First-principles data

| Compound | Case | Theory | Remark | Specific surface energy (mean of both faces, relative to the crystal and free NH3 and H2O at 0 K) [J m-2] | Relative energy (references: monoclinic P21/c bulk, free NH3 and free H2O, 0 K) [meV per cation] | Energy of the parent bulk crystal relative to the bulk monoclinic (P21/c) phase [meV per cation] | Reaction energy per 3 O replaced by 2 N in the bare film, consuming NH3 and releasing H2O (negative if favorable) [eV] | Magnitude of the vacuum-level step across the film [eV] |
|---|---|---|---|---|---|---|---|---|
| free-standing HfO2 slab (parent phase: polar orthorhombic Pca21, orientation: (110), cation layers: 8) | 36 Å² surface cell with 1 × (3 O removed, 2 N substituted in) on each side, polar along [001] | r2SCAN on r2SCAN+rVV10 geometries | not checked against measurements | 3.84 | 1153.9 | 61.7 | 4.587 | 0.01 |